Task: estimate the AM05 result for PbCaP (P-6m2, No. 187).
Answer: calculated energy band gap 0.00 eV

Q: What does MACE-MPA-0 (machine-learned potential) give for Cu2Ni2Co (I4/mmm, No. 139)?
A: The V/N is 11.4 Å³/atom.